Simulation summary

crystal & system & method & remark & result \\
\hline
amorphous HfO2 with 6.7 F per nm² & reaction MoCl5 → MoCl4* + Cl* at a full inhibitor layer of butanethiol (bound by BuSH + F* → C4H9S* + HF; 4.2 per nm²), 1.19 nm² cell & rev-vdW-DF2//r²SCAN+rVV10 & not checked against measurements; one patch of a glass that a learned potential made; the slab has a lower form & ΔE$_{rxn}$ (separated reactants → adsorbed products) -1.18 eV \\
model SiOCH: methylated a-SiO$_2$, 2.8 Si-CH$_3$ nm⁻², 1.4 OH nm⁻² & reaction O-H* + Cu(dmap)2 → O-Cu(dmap)* + Hdmap (Cu(dmap)2 = bis(1-dimethylamino-2-propoxo)copper) at a full inhibitor layer of (dimethylamino)trimethylsilane (bound by SiMe3(NMe2) + H* → SiC3H9* + C2H7N; 0.7 per nm²), 1.45 nm² periodic slab, gas held at 10 Pa & transition-state theory on rev-vdW-DF2//r²SCAN+rVV10 & not checked against measurements; one patch of a glass that a learned potential made; the slab may have a lower form; with estimated vibrations & Arrhenius parameter E$_a$ for the rate constant from the adsorbed state at 250 °C 0.61 eV; base-10 logarithm of the unimolecular rate constant from the adsorbed state in s⁻¹ at 250 °C 6.4; log10 k$_r$ (reverse reaction, k$_r$ in s⁻¹) at 250 °C 11.2; Arrhenius activation energy for desorption of the gaseous product at 250 °C 0.85 eV; log10 of the first-order rate constant for desorption of the gaseous product in s⁻¹ at 250 °C 11.1; log10 of the reaction probability at 250 °C -6.5 \\
m-ZrO$_2$($\bar{1}$11), hydroxylated with 4.5 μ2-OH per nm², bearing the product of O-H* + MoO$_2$Br$_2$ → O-MoO$_2$Br* + HBr & reaction MoO2Br* + H2 → (MoO2Br·H2)* (with its H-H bond parted), 1.33 nm² periodic slab, gas held at 10 Pa & transition-state theory on rev-vdW-DF2//r²SCAN+rVV10 & not checked against measurements; a structure isn't fully relaxed; the product can fall back, so it assumes a further step that takes 1 s; with estimated vibrations & log10(r$_{net}$ / s⁻¹) per site at 150 °C, competing reactions neglected -17.8; log10(r$_{net}$ / s⁻¹) per site at 250 °C, competing reactions neglected -16.6; log10(r$_{net}$ / s⁻¹) per site at 350 °C, competing reactions neglected -15.8; log10(r$_{net}$ / s⁻¹) per site at 450 °C, competing reactions neglected -15.3 \\
bare (0001) face of ruthenium & reaction [C4H9S]* + CCTBA → [C4H9S]Co2(CO)5(C6H10)* + CO (CCTBA = dicobalt hexacarbonyl tert-butylacetylene) at a full inhibitor layer of butanethiol (bound by BuSH → C4H9S* + ½ H2; 5.7 per nm²), simulation cell cross-section 1.57 nm² & rev-vdW-DF2//r²SCAN+rVV10 & not checked against measurements; from a constrained structure, not a true saddle & transition-state energy relative to the separated reactants 7.13 eV; surface reaction barrier starting from the adsorbed state 7.74 eV \\
NH/TiN(111) (1 ML, adsorbed at the next-layer N sites) & reaction N-H* + Ru(dmbd)(CO)3 → N-Ru(CO)3(dmbd·H)* (Ru(dmbd)(CO)3 = tricarbonyl(2,3-dimethylbutadiene)ruthenium), 0.93 nm² periodic slab, gas held at 10 Pa & transition-state theory on r²SCAN+rVV10 & this method missed its lab check on sticking probabilities; a structure isn't fully relaxed; crowded by its periodic images; the path was followed in a higher electronic state; with estimated vibrations & log10(A / s⁻¹) for the reaction from the adsorbed state at 250 °C 14.4; base-10 logarithm of the unimolecular rate constant from the adsorbed state in s⁻¹ at 250 °C -5.2 \\
bare (111) face of copper & reaction HfCp(NMe2)3 → C11H22HfN3* + H* (by C-H scission; HfCp(NMe2)3 = (cyclopentadienyl)tris(dimethylamido)hafnium) at a full inhibitor layer of thiophene (bound by thiophene → C4H3S* + ½ H2; 4.7 per nm²), simulation cell cross-section 1.48 nm² & r²SCAN+rVV10 & - & Bader charge of the reacting Cu atom at the transition state 0.08 e; Bader charge of the reacting C atom at the transition state 0.55 e; Bader charge of the reacting H atom at the transition state -0.21 e \\
bare (110) face of molybdenum & reaction ZnEt2 → ZnEt* + Et* (ZnEt2 = diethylzinc) at a full inhibitor layer of butanethiol (bound by BuSH → C4H9S* + ½ H2; 5.9 per nm²), less one molecule per cell,, simulation cell cross-section 1.54 nm² & r²SCAN+rVV10 & - & Bader charge of the reacting Zn atom at the transition state 0.40 e; Bader charge of the reacting C atom at the transition state -0.36 e \\
bare Rh(111) & reaction [C4H9S]* + HfCl4 → Cl* + [C4H9S]HfCl3 at a full inhibitor layer of butanethiol (bound by BuSH → C4H9S* + ½ H2; 7.0 per nm²), less one molecule per cell,, 0.99 nm² cell, gas at 10 Pa & transition-state theory on r²SCAN+rVV10 & not checked against measurements; a higher saddle may lie on the way; from a constrained structure, not a true saddle; r2SCAN+rVV10's magnetism here may be an artefact; the reference layer relaxed to a lower form; with estimated vibrations & Arrhenius parameter E$_a$ for the rate constant from the adsorbed state at 250 °C 2.61 eV; log10(A / s⁻¹) for the reaction from the adsorbed state at 250 °C 12.1; base-10 logarithm of the unimolecular rate constant from the adsorbed state in s⁻¹ at 250 °C -13.0; log10 of the reaction probability at 250 °C -27.0 \\
β-Si3N4(0001) with 6.0 OH and 6.0 NH per nm², carrying the product of Ru(chd)(CO)3 → Ru(chd)(CO)2* + CO & reaction Ru(chd)(CO)2* + H2 → RuH(CO)2(chd·H)* (and then RuC8H10O2 leaves to the gas), 1.50 nm² periodic slab, gas held at 10 Pa & transition-state theory on HSE06-D3(BJ)//r²SCAN+rVV10 & not checked against measurements; a higher saddle may lie on the way; a lower path may exist; an unconfirmed saddle; an upper limit; the adsorbed and transition states count from slightly different forms of the surface; the reference surface relaxed to a lower form; the saddle may be that of another motion; the slab has a lower form; with estimated vibrations & log10(r$_{net}$ / s⁻¹) per site at 150 °C, competing reactions neglected -8.0; log10(r$_{net}$ / s⁻¹) per site at 250 °C, competing reactions neglected -5.9; log10(r$_{net}$ / s⁻¹) per site at 350 °C, competing reactions neglected -4.5; log10(r$_{net}$ / s⁻¹) per site at 450 °C, competing reactions neglected -3.4 \\
bare C54-TiSi2(001) & MoCl5 adsorbed on a full inhibitor layer of ethanol (bound by EtOH → C2H5O* + H*; 5.1 per nm²), less one molecule per cell,, 1.57 nm² cell, gas at 10 Pa & transition-state theory on rev-vdW-DF2//r²SCAN+rVV10 & not checked against measurements; the slab has a lower form; with estimated vibrations & log10 of the fractional coverage of physisorbed or chemisorbed intact molecules in equilibrium with the gas at 400 °C, not counting reactions -0.4 \\
W native oxide, modeled as a-WO$_3$ with 4.1 OH/nm² & reaction Mo(PhEt)2 → C16H19Mo* + H* (by C-H scission; Mo(PhEt)2 = bis(ethylbenzene)molybdenum), 1.46 nm² periodic slab, gas held at 10 Pa & transition-state theory on HSE06-D3(BJ)//r²SCAN+rVV10 & r2SCAN+rVV10 missed its lab check on sticking probabilities; a by-product's leaving isn't counted; a lower path may exist; a structure isn't fully relaxed; an electron probably moves on adsorption; an upper limit; its electronic state is in doubt; one patch of a glass that a learned potential made; the adsorbed molecule is an ion; with estimated vibrations & log10(r$_{net}$ / s⁻¹) per site at 150 °C, competing reactions neglected -35.0; log10(r$_{net}$ / s⁻¹) per site at 250 °C, competing reactions neglected -27.2; log10(r$_{net}$ / s⁻¹) per site at 350 °C, competing reactions neglected -23.3; log10(r$_{net}$ / s⁻¹) per site at 450 °C, competing reactions neglected -20.5 \\
non-crystalline Al$_2$O$_3$ with 7.2 surface OH groups per square nanometer & reaction [C6H6N]* + WOCl4 → Cl* + [C6H6N]WOCl3 at a full inhibitor layer of aniline (bound by aniline + OH* → C6H6N* + H2O; 4.5 per nm²), less one molecule per cell,, 1.11 nm² periodic slab, gas held at 10 Pa & transition-state theory on HSE06-D3(BJ)//r²SCAN+rVV10 & not checked against measurements; from a constrained structure, not a true saddle; one patch of a glass that a learned potential made; the slab has a lower form; with estimated vibrations & log10 of the reaction probability at 400 °C -5.9 \\
dimerized Si(100)-(2×1) surface saturated with one H atom per dimer atom & reaction MoO2(acac)2 → MoO2(acac)* + acac* (opening one of the surface's Si-Si bonds; MoO2(acac)2 = bis(acetylacetonato)dioxomolybdenum), 2.36 nm² periodic slab, gas held at 10 Pa & transition-state theory on HSE06-D3(BJ)//r²SCAN+rVV10 & r2SCAN+rVV10 missed its lab check on sticking probabilities; a higher saddle may lie on the way; an unconfirmed saddle; other bonds change too; the product can fall back, so it assumes a further step that takes 1 s; with estimated vibrations & log10(r$_{net}$ / s⁻¹) per site at 150 °C, competing reactions neglected -11.4; log10(r$_{net}$ / s⁻¹) per site at 250 °C, competing reactions neglected -9.7; log10(r$_{net}$ / s⁻¹) per site at 350 °C, competing reactions neglected -8.7; log10(r$_{net}$ / s⁻¹) per site at 450 °C, competing reactions neglected -9.2 \\
TiN(111) bearing a full monolayer of O on the next N sites, one third of them capped with H, vs. amorphous SiO$_2$ at 4.1 OH/nm² & initial uptake of tetraisopropoxohafnium with no inhibitor, precursor partial pressure 10 Pa & transition-state theory on r²SCAN+rVV10 (no better than guessing on published processes) & this method missed its lab check on sticking probabilities; first steps on ideal surfaces, not a film's selectivity; one patch of a glass that a learned potential made; the slab has a lower form; this approach missed its lab check on selectivity; uptake on oxidised TiN may be too high & log₁₀(r(oxidised TiN)/r(SiO$_2$)), T = 150 °C 0.0; log₁₀(r(oxidised TiN)/r(SiO$_2$)), T = 250 °C 0.0; log₁₀(r(oxidised TiN)/r(SiO$_2$)), T = 350 °C 0.0 \\
amorphous MoO$_3$ with an OH density of 4.1 nm⁻², as a model of native Mo oxide & H2O adsorbed on a full inhibitor layer of bis(dimethylamino)dimethylsilane (bound by SiMe2(NMe2)2 + H* → SiC4H12N* + C2H7N; 2.0 per nm²), 1.46 nm² periodic slab, gas held at 10 Pa & transition-state theory on optB88-vdW//r²SCAN+rVV10 & r2SCAN+rVV10 missed its lab check on layers' densities and losses; one patch of a glass that a learned potential made & log10 of the fractional coverage of physisorbed or chemisorbed intact molecules in equilibrium with the gas at 250 °C, not counting reactions -4.8 \\
bare (110) face of tungsten & reaction [C4H9S]* + Hf(NMe2)4 → NMe2* + [C4H9S]Hf(NMe2)3 (Hf(NMe2)4 = tetrakis(dimethylamido)hafnium) at a full inhibitor layer of butanethiol (bound by BuSH → C4H9S* + ½ H2; 6.1 per nm²), 1.48 nm² periodic slab, gas held at 10 Pa & transition-state theory on optB88-vdW//r²SCAN+rVV10 & not checked against measurements; an inhibitor lifts off the surface, over an unknown barrier; from a constrained structure, not a true saddle; with estimated vibrations & base-10 logarithm of the unimolecular rate constant from the adsorbed state in s⁻¹ at 250 °C -68.1 \\
hydrogen-passivated Si$_{0.5}$Ge$_{0.5}$(100)-(2×1) surface with a single H on every dimer atom & reaction Si-H* + RuO4 → Si-(RuO4·H)*, simulation cell cross-section 1.22 nm² & r²SCAN+rVV10 & not checked against measurements; one random arrangement of the alloy & ΔE$_{rxn}$ (separated reactants → adsorbed products) -2.94 eV \\
amorphous InGaZnO4 with 6.9 OH per nm² & reaction O-H* + RuO4 → O-RuO3(OH)*, 1.16 nm² cell & HSE06-D3(BJ)//r²SCAN+rVV10 & r2SCAN+rVV10 missed its lab check on barriers; its electronic state is in doubt; one patch of a glass that a learned potential made; the slab has a lower form & surface reaction barrier starting from the adsorbed state 1.63 eV; transition-state energy relative to the separated reactants 0.80 eV \\
W-terminated WC(0001), bare & tricarbonyl(2,3-dimethylbutadiene)ruthenium adsorbed, simulation cell cross-section 0.88 nm² & transition-state theory on r²SCAN+rVV10 & not checked against measurements & molecular desorption activation energy from the local Arrhenius slope at 250 °C 5.61 eV; base-10 logarithm of the Arrhenius A factor for non-dissociative desorption in s⁻¹ at 250 °C 21.7; log10[k$_{des}$,mol (s⁻¹)] at 150 °C -45.1; log10[k$_{des}$,mol (s⁻¹)] at 250 °C -32.3; log10[k$_{des}$,mol (s⁻¹)] at 350 °C -23.6; log10[k$_{des}$,mol (s⁻¹)] at 450 °C -17.4 \\
bare β-Mo2N(001) & reaction Hf(NMe2)4 → C8H23HfN4* + H* (by C-H scission, on the surface's metal atoms; Hf(NMe2)4 = tetrakis(dimethylamido)hafnium), simulation cell cross-section 1.44 nm² & r²SCAN+rVV10 & r2SCAN+rVV10's magnetism here may be an artefact; the slab has a lower form & Bader charge of the reacting Mo atom at the transition state 1.03 e; Bader charge of the reacting C atom at the transition state 0.16 e; Bader charge of the reacting H atom at the transition state -0.18 e \\
non-crystalline TiO$_2$ with 4.1 surface OH groups per square nanometer & reaction O-H* + Ru(EtCp)(dmpd) → O-Ru(EtCp)* + Hdmpd (Ru(EtCp)(dmpd) = (2,4-dimethylpentadienyl)(ethylcyclopentadienyl)ruthenium), simulation cell cross-section 1.46 nm² & optB88-vdW//r²SCAN+rVV10 & not checked against measurements; one patch of a glass that a learned potential made & energy of the separated products relative to the separated reactants, with surface annealing -0.01 eV \\
uncovered cubic TaN(100) in a distorted form & HfCl4 adsorbed on a full inhibitor layer of ethanol (bound by EtOH → C2H5O* + ½ H2; 7.8 per nm²), simulation cell cross-section 1.54 nm² & optB88-vdW//r²SCAN+rVV10 & not checked against measurements; its electronic state is in doubt; the ideal slab's distortion is peculiar to this cell & adsorption energy for molecular (undissociated) adsorption, negative if favorable -0.48 eV \\
wz-CoO(0001) with 5.7 bridging OH nm⁻², as a model of the native oxide on cobalt & reaction C4H9O3P* + H* + H2O → BuPO3H2 + OH* at a full inhibitor layer of butylphosphonic acid (bound by BuPO3H2 → PC4H10O3* + H*; 2.8 per nm²), simulation cell cross-section 1.40 nm² & r²SCAN+rVV10 & this method missed its lab check on layers' densities and losses; other bonds change too & overall reaction energy, separated reactants to separated products 2.04 eV \\
OH-passivated 4H-SiC(0001) (one Si–OH bond per topmost Si) & reaction O-H* + Ru(dmbd)(CO)3 → O-Ru(CO)3(dmbd·H)* (Ru(dmbd)(CO)3 = tricarbonyl(2,3-dimethylbutadiene)ruthenium), simulation cell cross-section 0.98 nm² & rev-vdW-DF2//r²SCAN+rVV10 & r2SCAN+rVV10 missed its lab check on barriers; on the hexagonally stacked one of this polytype's two terraces & surface reaction barrier starting from the adsorbed state 2.13 eV; transition-state energy relative to the separated reactants 1.63 eV \\
disordered RuO$_2$ layer on Ru(0001), with 3.8 OH per nm² (a model of ruthenium's native oxide) & reaction O-H* + Ru(EtCp)2 → O-Ru(EtCp)* + EtCpH (Ru(EtCp)2 = bis(ethylcyclopentadienyl)ruthenium) at a full inhibitor layer of acetylacetone (enol) (bound by Hacac + OH* → C5H7O2* + H2O; 2.5 per nm²), less one molecule per cell,, 1.57 nm² periodic slab, gas held at 10 Pa & transition-state theory on optB88-vdW//r²SCAN+rVV10 & not checked against measurements; from a constrained structure, not a true saddle; its electronic state is in doubt; one patch of a glass that a learned potential made; with estimated vibrations & log10(r$_{net}$ / s⁻¹) per site at 150 °C, competing reactions neglected -13.3; log10(r$_{net}$ / s⁻¹) per site at 250 °C, competing reactions neglected -8.8; log10(r$_{net}$ / s⁻¹) per site at 350 °C, competing reactions neglected -7.5 \\
bare (110) face of tantalum & reaction Hf(NMe2)4 → C8H23HfN4* + H* (by C-H scission; Hf(NMe2)4 = tetrakis(dimethylamido)hafnium), simulation cell cross-section 1.23 nm² & r²SCAN+rVV10 & not checked against measurements & ΔE, separated reactants → adsorbed products, annealed surface -5.09 eV \\
dimerized Ge(100)-(2×1) surface saturated with one H atom per dimer atom & reaction Ge-H* + SiCl4 → Ge-Cl* + SiHCl3, 1.28 nm² periodic slab, gas held at 10 Pa & transition-state theory on optB88-vdW//r²SCAN+rVV10 & r2SCAN+rVV10 missed its lab check on sticking probabilities & log10(r$_{net}$ / s⁻¹) per site at 150 °C, competing reactions neglected -11.1; log10(r$_{net}$ / s⁻¹) per site at 250 °C, competing reactions neglected -8.9; log10(r$_{net}$ / s⁻¹) per site at 350 °C, competing reactions neglected -7.4; log10(r$_{net}$ / s⁻¹) per site at 450 °C, competing reactions neglected -6.2 \\
bare Cu(111) versus 4H-SiC(0001), with one H on each top Si atom & initial uptake of tetrakis(tert-butoxo)hafnium with no inhibitor, precursor at 10 Pa & transition-state theory on optB88-vdW//r²SCAN+rVV10 (no better than guessing on published processes) & r2SCAN+rVV10 missed its lab check on sticking probabilities; first steps on ideal surfaces, not a film's selectivity; this approach missed its lab check on selectivity; uptake on H-terminated SiC is rough & log10(r(Cu(111))/r(H-terminated SiC)) at 150 °C 24.9 \\
bare Co(0001) & reaction [C5H7O2]* + CoCp(CO)2 → [C5H7O2]Co(C5H5)(CO)* + CO (CoCp(CO)2 = dicarbonyl(cyclopentadienyl)cobalt) at a full inhibitor layer of acetylacetone (enol) (bound by Hacac → C5H7O2* + ½ H2; 2.7 per nm²), less one molecule per cell,, 1.47 nm² cell, gas at 10 Pa & transition-state theory on r²SCAN+rVV10 & not checked against measurements; from a constrained structure, not a true saddle; with estimated vibrations & log10(A / s⁻¹) for the reaction from the adsorbed state at 250 °C 13.1; base-10 logarithm of the unimolecular rate constant from the adsorbed state in s⁻¹ at 250 °C 3.7 \\